According to r2SCAN+rVV10, rhombohedral AuSb3 (gold antimonide) (space group R-3m, No. 166) has a resistivity times mean free path along worst axis of 9.06 ×10⁻¹⁶ Ω m².
According to DFT (r2SCAN), triclinic Eu2CuGe4O12 (space group P-1, No. 2) has a formation energy of -2.08 eV/atom.
According to DFT (r2SCAN), tetragonal intermetallic TiV5Ga2 (space group P-4m2, No. 115) has an absorption of a small sphere in water (400 to 700 nm) of 12 μm²/μm³ and an absorption of a small sphere in water (700 to 1350 nm) of 4.4 μm²/μm³.
According to DFT (r2SCAN), monoclinic HfMoSb4 (hafnium molybdenum antimonide) (space group Cm, No. 8) has a resistivity times mean free path along worst axis of 947 ×10⁻¹⁶ Ω m².
According to DFT (r2SCAN), BaFe2OS2 (space group Pmmn) has a bulk over shear modulus of 1.90, a longitudinal sound speed of 4.56 km/s, a transverse sound speed of 2.53 km/s, a mean sound speed of 2.82 km/s, a Debye temperature of 308 K and a minimum lattice thermal conductivity of 0.72 W/(m K).
According to DFT (r2SCAN), Rh2GaAl (space group P4/mmm) has a states at the Fermi level per eV per atom of its element (Rh 4d) of 0.36, a states at the Fermi level per eV per atom of its element (Ga 4s) of 0.008, a states at the Fermi level per eV per atom of its element (Ga 4p) of 0.16 and a states at the Fermi level per eV per atom of its element (Al 3p) of 0.13.
According to DFT (r2SCAN), CsRbRuF6 (space group P312) has a formation energy of -2.54 eV/atom.
According to DFT (r2SCAN), ZrPtZn3 (space group P21/m) has an elastic constant (C46) of 16.5 GPa.
At the DFT (r2SCAN) level, BaMg3 (space group Fm-3m) shows a plasma frequency of 3.11 eV, a rms Fermi velocity of 4.41 ×10⁵ m/s and a resistivity times mean free path of 24.1 ×10⁻¹⁶ Ω m².
According to DFT (r2SCAN), rhombohedral Ba2AgO2F (space group R-3m, No. 166) has a calculated least direct gap slope with log volume of 1.71 eV and a hydrostatic bulk modulus of 48.3 GPa.
According to DFT (r2SCAN), rhombohedral intermetallic La2Rh3Au (space group R-3m, No. 166) has a states at the Fermi level per eV per atom of its element (La 5d) of 0.55, a states at the Fermi level per eV per atom of its element (La 4f) of 0.074, a states at the Fermi level per eV per atom of its element (Rh 4d) of 0.60 and a states at the Fermi level per eV per atom of its element (Au 5d) of 0.17.
At the DFT (r2SCAN) level, Mn2Rh (space group Cmcm) shows an absorption of a small sphere in water (400 to 700 nm) of 9.8 μm²/μm³ and an absorption of a small sphere in water (700 to 1350 nm) of 3.3 μm²/μm³.
According to DFT (r2SCAN), tetragonal intermetallic RhPd6Au (space group P4/mmm, No. 123) has a volume of 15.2 Å³/atom.
According to r2SCAN shifted to the HSE06 gap, hexagonal Fr3Al2H9 (francium aluminum hydride) (space group P63/mmc, No. 194) has an onset of direct absorption at 1 per μm of 4.81 eV, a calculated onset above band gap of 0.76 eV, an onset of direct absorption at 10 per μm of 5.32 eV, a direct absorption at 589 nm of 0.00 per μm and an efficiency of an ideal solar cell 0.5 μm thick by direct absorption of 0.0 %.
At the r2SCAN shifted to the HSE06 gap + spin-orbit coupling level, monoclinic Bi3IrS6 (bismuth iridium sulfide) (space group P21/m, No. 11) shows a refractive index at 589 nm (at 8° from a) of 3.90, a refractive index at 589 nm (nearly perpendicular to the ab plane) of 4.17 and a refractive index at 589 nm (along b) of 4.34.
At the hybrid DFT (HSE06) level, Gd2Cu2O2TeSe (space group P4mm) shows a calculated least direct gap of 1.99 eV and a calculated band gap with spin-orbit coupling of 1.84 eV.
According to DFT (r2SCAN), orthorhombic K2SeO4 (space group Fddd, No. 70) has an electron density of states mass of 0.58 m_e, an effective density of conduction states at 300 K of 1.1e+19 per cm³, a distance to the next conduction band of 1.34 eV, a hole mass of 9.8 m_e, a hole density of states mass of 14 m_e and an effective density of valence states at 300 K of 1.3e+21 per cm³.
According to DFT (r2SCAN), Rb2MgZnF6 (space group P4/mmm) has a mean electron effective mass of 0.54 m_e.
According to r2SCAN+U, tetragonal La2MnAlO6 (lanthanum manganese aluminum oxide) (space group P4/mmm, No. 123) has a states at the Fermi level of 0.078 per eV per atom.
At the r2SCAN+rVV10 level, tetragonal SrCoP (strontium cobalt phosphide) (space group P4/nmm, No. 129) shows a unscreened plasma energy of free electrons of 2.90 eV, a least unscreened plasma energy over polarisations of 2.10 eV, a lowest plasmon of 14.13 eV, a plasmonic quality −ε1/ε2 at 633 nm of 0.17, a sunlight absorbed by an opaque piece of 48 % and a daylight through a 10 nm film of 45 %.
At the r2SCAN+rVV10 level, hexagonal K6NbP4 (potassium niobium phosphide) (space group P63mc, No. 186) shows a states at the Fermi level of 0.90 per eV per atom.
According to r2SCAN+rVV10, C18H17BrO2S (space group P-1) has a nearest neighbours (C–H) of 1.08 Å, a nearest neighbours (C–O) of 1.36 Å, a nearest neighbours (C–C) of 1.37 Å, a nearest neighbours (O–S) of 1.50 Å and a nearest neighbours (C–Br) of 1.91 Å.
At the r2SCAN+U level, monoclinic BiCoO(PO4) (space group P21/c, No. 14) shows a net magnetic moment of 0.00 μB/atom.
At the r2SCAN shifted to the HSE06 gap level, KSrBiHfO6 (space group F-43m) shows an onset of direct absorption at 10 per μm of 4.30 eV, a direct absorption at 589 nm of 0.00 per μm and an efficiency of an ideal solar cell 0.5 μm thick by direct absorption of 0.0 %.